With rMS-RPBEl, we obtain for Pt$_8$VTa [Cmmm] (remark: doubtful: it includes the strain energy of another functional's geometry) a formation energy of -0.4 eV per atom.

With HSEsol, we obtain for RhFeLa$_2$O$_6$ [R$\bar{3}$] a strong optical absorption onset E$_{onset}$ at 10 μm⁻¹ of 2.583 eV, an optical reflectance for 589 nm light of 22.40 %, a real refractive index (589 nm) of 2.797, an imaginary refractive index (589 nm) of 0.000, a real refractive index (193 nm) of 2.081 and an imaginary refractive index (193 nm) of 0.797.

Calculations on PbBa [P6$_3$/mmc] with HSE06 (remark: doubtful: it includes the strain energy of another functional's geometry) yield a formation energy of -0.5 eV per atom. As measured, PbBa (Cmcm) has a formation enthalpy of -150 kJ/mol.

With vdW-DF2, we obtain for AlScBa$_3$O$_6$ [Cmcm] (remark: doubtful: it includes the strain energy of another functional's geometry) a formation energy of -3.3 eV per atom.